Simulation summary

With r2SCAN meta-GGA, we obtain for YRh/CdZnTe2(001) an interface energy of -0.21 J/m².

With r2SCAN meta-GGA, we obtain for TaNi3/BP(001) an interface energy of 1.40 J/m².

Calculations on Ag(111) on a MgSiN2(010) (β-NaFeO2 type) substrate with r²SCAN+rVV10 yield a spacing of 2.13 Å.

Calculations on SrSn(010) on top of K2O(111) with r²SCAN+rVV10 (remark: this method failed a lab check: work of separation) yield a work of separation of 0.43 J/m².

With r²SCAN with hybrid band edges, we obtain for amorphous Y0.7Lu0.3O1.5 on GaN (remark: a learned potential made the glass; this method failed a lab check: barrier for electrons) an electron barrier of 1.356 eV.

With r²SCAN+rVV10 with HSE06 band edges, we obtain for the Zr2Ni(101)/LaBO3(101) contact (remark: this method failed a lab check: a barrier's change between two metals on one substrate) an electron barrier of 1.84 eV and a hole barrier of 4.89 eV.

Calculations on Mo(110) on top of La2Pd2O5(100) with r²SCAN+rVV10 (remark: this method failed a lab check: work of separation) yield a work of separation of 2.78 J/m².

Calculations on the Cs2PtCl6(111)/InSe(0001) (P6_3/mmc) interface with r²SCAN+rVV10 with HSE06 band edges yield a valence offset (film less substrate) of -1.84 eV and a conduction offset (film less substrate) of 0.20 eV.

Calculations on the Ru5Si3(010)/Sr2NI(0001) contact with r²SCAN+rVV10 with HSE06 band edges (remark: this method failed a lab check: a barrier's change between two metals on one substrate) yield an electron barrier of 1.09 eV and a hole barrier of 1.71 eV.

Calculations on the Ba2ZrS4(001)/hexagonal CdS(11-20) interface with r²SCAN+rVV10 with HSE06 band edges yield a valence offset (film less substrate) of -0.29 eV and a conduction offset (film less substrate) of -1.12 eV.

Calculations on NbPd3/AlN(0001) with r2SCAN meta-GGA yield an interface energy of 1.97 J/m².

With HSE06 + SOC, we obtain for AlN/Al0.5Ga0.5N on Al0.8125Ga0.1875N(0001) an electron barrier from the first layer into the second of -0.812 eV, a theoretical first layer's gap of 5.531 eV and a theoretical second layer's gap of 4.345 eV.

Calculations on the 2D heterostructure ZrSSe/GaTe with r²SCAN+rVV10 with HSE06 band edges (remark: this method failed a lab check: barrier for holes) yield a hole barrier from the lower sheet into the upper of 0.585 eV.

With r2SCAN meta-GGA, we obtain for NiGe/N-terminated diamond(111) an interface energy of 5.10 J/m².

With r²SCAN+rVV10 with HSE06 band edges, we obtain for the 2D heterostructure PbFI/In2Se3-down (remark: this method failed a lab check: barrier for holes) a hole barrier from the lower sheet into the upper of 1.452 eV.

Calculations on Pt(111) on a LaAlO3(10−10) (rhombohedral perovskite type) substrate with r²SCAN+rVV10 with HSE06 band edges yield an electron barrier of 2.98 eV.

With r²SCAN+rVV10, we obtain for Tc(10-11) on top of BaCu4S3(010) a shortest distance across of 2.35 Å and an interface dipole of 2.36 eV.

Calculations on CuPd(110) on NiSi(011) (MnP structure) with r²SCAN+rVV10 (remark: this method failed its lab check) yield a work of separation of 3.62 J/m², a work of adhesion (at most twice the metal's surface energy) of 3.62 J/m² and a contact angle of 31 degrees.

Calculations on hexagonal BN(0001) on top of Cu(111) with r²SCAN+rVV10 (remark: this method missed its lab check) yield a static permittivity of the film's bulk crystal along the normal of 3.34 and an electronic permittivity of the film's bulk crystal along the normal of 2.77.

Calculations on I41/a CaMoO4(001) on P-3m1 Ge2Sb2Te5(0001) with r²SCAN+rVV10 yield a work of separation of 0.28 J/m², a shortest distance across of 3.21 Å and an interface dipole of 0.24 eV.

Calculations on a film of Fe3Zr on amorphous ZrO2 with r2SCAN meta-GGA (remark: a learned potential made the glass; this method failed a lab check: effective work function on HfO₂) yield an effective work function of 3.786 eV.

With r²SCAN+rVV10, we obtain for Ti3AlC2(0001) on top of PbSe(100) a shortest distance across of 2.47 Å and an interface dipole of 0.29 eV.

Calculations on a film of CoPd on amorphous Al2O3 with r2SCAN meta-GGA (remark: a learned potential made the glass) yield a work function of the parted electrode of 4.733 eV and a unrelaxed work of separation of 1.203 J/m².

With r²SCAN+rVV10 with HSE06 band edges, we obtain for the Na2Te(110)/TiO2(101) (I4_1/amd) interface a valence offset (film less substrate) of 2.72 eV and a conduction offset (film less substrate) of 1.85 eV.